With GGA-PBE, we obtain for CoAuCu₂Sn₄ (P3m1, no. 156) (-2% uniaxial strain along [11-20]) a mean atomic volume of 19.5 Å³ per atom.

With DFT-LDA, we obtain for Cd₃S₂Te (P3m1, no. 156) (-2% biaxial strain in the (0001) plane) a mean atomic volume of 26.3 Å³ per atom.

With GGA-PBE, we obtain for Cu₃NF₃ (Pm3̄m, no. 221) a mean atomic volume of 10.7 Å³ per atom.

Calculations on selenospinel CuRh₂Se₄ (+0.8% biaxial strain in the (001) plane) with GGA-PBEsol yield a mean atomic volume of 19.2 Å³ per atom.